{"formula": "SSe3Sn2Sr2", "sg": "Cm", "xc": "HSE", "ΔH_mix relative to SrSnS2 (Cm) and SrSnSe2 (Cm) [meV per atom]": -3.056}